We ran PET-MAD-S 1.6 (machine-learned potential) on AlCuZn2 in #194 and found that its elastic stiffness constant C44 is 12.15 GPa, its Hill-averaged Poisson ratio is 0.394, its longitudinal sound speed in the polycrystalline material is 4.385 km/s, its transverse sound velocity vt of the polycrystalline aggregate is 1.834 km/s and its ΘD (elastic) is 253.7 K.
When BaAg2InSn in I-4m2 is calculated with PET-MAD-S 1.6 (machine-learned potential), the elastic stiffness constant C44 is 19.77 GPa, the Hill-averaged Poisson ratio is 0.359, the longitudinal sound speed in the polycrystalline material is 3.005 km/s, the transverse sound velocity vt of the polycrystalline aggregate is 1.408 km/s and the ΘD (elastic) is 156.8 K.
We ran PET-OMAD-S (machine-learned potential) on CuAl3Sb2Te2 in #115 and found that its elastic stiffness constant C44 is 34.46 GPa, its Hill-averaged Poisson ratio is 0.287, its longitudinal sound speed in the polycrystalline material is 4.323 km/s, its transverse sound velocity vt of the polycrystalline aggregate is 2.362 km/s and its ΘD (elastic) is 258.2 K.
We ran DFT (PBEsol) on SrCd in #221 and found that its elastic stiffness constant C44 is 23.48 GPa, its Hill-averaged Poisson ratio is 0.241, its longitudinal sound speed in the polycrystalline material is 3.150 km/s, its transverse sound velocity vt of the polycrystalline aggregate is 1.839 km/s and its ΘD (elastic) is 192.5 K.
When MgBi2O6 in P-31m is calculated with rev-vdW-DF2, the elastic stiffness constant C44 is 48.93 GPa, the Hill-averaged Poisson ratio is 0.300, the longitudinal sound speed in the polycrystalline material is 4.694 km/s, the transverse sound velocity vt of the polycrystalline aggregate is 2.509 km/s and the ΘD (elastic) is 353.4 K.
We ran SevenNet-0 (machine-learned potential) on Zr3RhPd2Al3 in #189 (remark: doubtful: it relaxed to a cell whose proportions differ from the given one's by over 8%) and found that its elastic stiffness constant C44 is 36.55 GPa, its Hill-averaged Poisson ratio is 0.416, its longitudinal sound speed in the polycrystalline material is 4.837 km/s, its transverse sound velocity vt of the polycrystalline aggregate is 1.830 km/s and its ΘD (elastic) is 237.5 K.
When TiPtCuIn in #216 is calculated with hybrid DFT (HSE06), the elastic stiffness constant C44 is 85.20 GPa and the Hill-averaged Poisson ratio is 0.386.
We ran PET-OMat-S (machine-learned potential) on TiIr2Ga in #123 and found that its elastic stiffness constant C44 is 71.74 GPa, its Hill-averaged Poisson ratio is 0.333, its longitudinal sound speed in the polycrystalline material is 4.756 km/s, its transverse sound velocity vt of the polycrystalline aggregate is 2.380 km/s and its ΘD (elastic) is 324.4 K.
We ran DFT (PBEsol) on RbCdAs in #129 and found that its elastic stiffness constant C44 is 11.10 GPa, its Hill-averaged Poisson ratio is 0.250, its longitudinal sound speed in the polycrystalline material is 2.941 km/s, its transverse sound velocity vt of the polycrystalline aggregate is 1.698 km/s and its ΘD (elastic) is 183.3 K.
We ran DFT (PBEsol) on GaAl3P3Sb in #156 and found that its elastic stiffness constant C44 is 30.99 GPa, its Hill-averaged Poisson ratio is 0.285, its calculated Vickers hardness (empirical relation) is 5.581 GPa, its longitudinal sound speed in the polycrystalline material is 6.017 km/s, its transverse sound velocity vt of the polycrystalline aggregate is 3.299 km/s and its ΘD (elastic) is 388.9 K.
When zinc silicon nitride (ZnSiN2) in #166 is calculated with PET-OMAD-S+D3(BJ) (machine-learned potential), the elastic stiffness constant C44 is 54.90 GPa, the Hill-averaged Poisson ratio is 0.302, the longitudinal sound speed in the polycrystalline material is 8.389 km/s, the transverse sound velocity vt of the polycrystalline aggregate is 4.464 km/s and the ΘD (elastic) is 732.5 K.
We ran MACE-MPA-0 (machine-learned potential) on MgCo2Al3 in #123 and found that its elastic stiffness constant C44 is 53.97 GPa and its Hill-averaged Poisson ratio is 0.264.
When Ag2HfCl6 in #162 is calculated with vdW-DF2, the elastic stiffness constant C44 is 2.07 GPa and the Hill-averaged Poisson ratio is 0.373.
We ran MACE-MPA-0 (machine-learned potential) on YScSi in #129 and found that its elastic stiffness constant C44 is 44.14 GPa, its Hill-averaged Poisson ratio is 0.224, its longitudinal sound speed in the polycrystalline material is 5.745 km/s, its transverse sound velocity vt of the polycrystalline aggregate is 3.426 km/s and its ΘD (elastic) is 398.6 K.
We ran PET-MAD-S 1.6 (machine-learned potential) on Mg2Y2Au2AgZn in P-4m2 and found that its elastic stiffness constant C44 is 16.17 GPa, its Hill-averaged Poisson ratio is 0.391, its longitudinal sound speed in the polycrystalline material is 3.302 km/s, its transverse sound velocity vt of the polycrystalline aggregate is 1.396 km/s and its ΘD (elastic) is 171.4 K.
When YSi2NbO8 in #82 is calculated with PET-OMat-S+D3(BJ) (machine-learned potential), the elastic stiffness constant C44 is 78.68 GPa, the Hill-averaged Poisson ratio is 0.303, the longitudinal sound speed in the polycrystalline material is 8.296 km/s, the transverse sound velocity vt of the polycrystalline aggregate is 4.409 km/s and the ΘD (elastic) is 678.8 K.
When Sc4Au3In in #166 is calculated with PET-OMat-S (machine-learned potential), the elastic stiffness constant C44 is 25.36 GPa, the Hill-averaged Poisson ratio is 0.348, the longitudinal sound speed in the polycrystalline material is 3.814 km/s, the transverse sound velocity vt of the polycrystalline aggregate is 1.842 km/s and the ΘD (elastic) is 225.3 K.
We ran MACE-MPA-0 (machine-learned potential) on Ru2Ir3Ag in P4/mmm and found that its elastic stiffness constant C44 is 90.32 GPa, its Hill-averaged Poisson ratio is 0.292, its longitudinal sound speed in the polycrystalline material is 5.021 km/s, its transverse sound velocity vt of the polycrystalline aggregate is 2.721 km/s and its ΘD (elastic) is 368.5 K.
When CsMg4Sb3 in #123 is calculated with MACE-MPA-0 (machine-learned potential), the elastic stiffness constant C44 is 11.10 GPa, the Hill-averaged Poisson ratio is 0.275, the longitudinal sound speed in the polycrystalline material is 3.369 km/s, the transverse sound velocity vt of the polycrystalline aggregate is 1.876 km/s and the ΘD (elastic) is 193.9 K.
When ordered InAs0.4P0.6 in #160 is calculated with DFT (PBEsol), the elastic stiffness constant C44 is 25.91 GPa, the Hill-averaged Poisson ratio is 0.294, the calculated Vickers hardness (empirical relation) is 4.446 GPa, the longitudinal sound speed in the polycrystalline material is 4.439 km/s, the transverse sound velocity vt of the polycrystalline aggregate is 2.398 km/s and the ΘD (elastic) is 267.3 K.
When ZnIn4As4S in #160 is calculated with PET-OMat-S (machine-learned potential), the elastic stiffness constant C44 is 22.15 GPa, the Hill-averaged Poisson ratio is 0.284, the longitudinal sound speed in the polycrystalline material is 4.024 km/s, the transverse sound velocity vt of the polycrystalline aggregate is 2.209 km/s and the ΘD (elastic) is 241.5 K.
We ran PET-OMat-S (machine-learned potential) on W2Mo4C5Si in #156 and found that its elastic stiffness constant C44 is 201.7 GPa, its Hill-averaged Poisson ratio is 0.245, its longitudinal sound speed in the polycrystalline material is 7.425 km/s, its transverse sound velocity vt of the polycrystalline aggregate is 4.315 km/s and its ΘD (elastic) is 637.8 K.
We ran DFT (PBEsol) on tetragonal yttrium orthophosphate and found that its elastic stiffness constant C44 is 74.13 GPa, its Hill-averaged Poisson ratio is 0.310, its longitudinal sound speed in the polycrystalline material is 7.351 km/s, its transverse sound velocity vt of the polycrystalline aggregate is 3.860 km/s and its ΘD (elastic) is 563.6 K.
We ran PET-MAD-S 1.6 (machine-learned potential) on K2Mg2PSb in P4mm and found that its elastic stiffness constant C44 is 15.17 GPa, its Hill-averaged Poisson ratio is 0.208, its longitudinal sound speed in the polycrystalline material is 4.460 km/s, its transverse sound velocity vt of the polycrystalline aggregate is 2.709 km/s and its ΘD (elastic) is 292.7 K.
We ran SevenNet-0 (machine-learned potential) on Pd4CuGaAs in #123 and found that its elastic stiffness constant C44 is 36.70 GPa, its Hill-averaged Poisson ratio is 0.406, its longitudinal sound speed in the polycrystalline material is 4.281 km/s, its transverse sound velocity vt of the polycrystalline aggregate is 1.706 km/s and its ΘD (elastic) is 231.0 K.
We ran PET-OMAD-S (machine-learned potential) on Ti3InGa2 in #123 and found that its elastic stiffness constant C44 is 88.16 GPa, its Hill-averaged Poisson ratio is 0.289, its longitudinal sound speed in the polycrystalline material is 5.237 km/s, its transverse sound velocity vt of the polycrystalline aggregate is 2.855 km/s and its ΘD (elastic) is 374.3 K.
We ran MACE-MPA-0 (machine-learned potential) on Cs3AuCl2 in #139 and found that its elastic stiffness constant C44 is 2.93 GPa, its Hill-averaged Poisson ratio is 0.316, its longitudinal sound speed in the polycrystalline material is 2.059 km/s, its transverse sound velocity vt of the polycrystalline aggregate is 1.067 km/s and its ΘD (elastic) is 99.84 K.
We ran rVV10 on Al4SeS3Cl4 in #156 and found that its elastic stiffness constant C44 is 5.10 GPa, its maximum zone-centre vibrational frequency of the computational cell is 550.3 cm⁻¹, its mixing energy relative to AlSCl and AlSeCl in the P3m1 structure is 2.249 meV/atom and its Hill-averaged Poisson ratio is 0.286.
When RuCo2Ga in Fm-3m is calculated with hybrid DFT (HSE06), the elastic stiffness constant C44 is 125.1 GPa, the maximum site-projected spin moment is 1.850 μB and the Hill-averaged Poisson ratio is 0.275.
We ran PET-MAD-S 1.6+D3(BJ) (machine-learned potential) on Cs2TeN2 in #166 and found that its elastic stiffness constant C44 is 6.34 GPa, its Hill-averaged Poisson ratio is 0.246, its longitudinal sound speed in the polycrystalline material is 2.410 km/s, its transverse sound velocity vt of the polycrystalline aggregate is 1.398 km/s and its ΘD (elastic) is 140.6 K.
When Ta2CrCu in Fm-3m is calculated with GAM, the elastic stiffness constant C44 is 90.53 GPa, the Hill-averaged Poisson ratio is 0.344, the longitudinal sound speed in the polycrystalline material is 4.711 km/s, the transverse sound velocity vt of the polycrystalline aggregate is 2.300 km/s and the ΘD (elastic) is 311.2 K.
We ran PET-OMAD-S (machine-learned potential) on SrMgCu2Ag2 in #164 and found that its elastic stiffness constant C44 is 16.98 GPa, its Hill-averaged Poisson ratio is 0.329, its longitudinal sound speed in the polycrystalline material is 3.678 km/s, its transverse sound velocity vt of the polycrystalline aggregate is 1.856 km/s and its ΘD (elastic) is 228.2 K.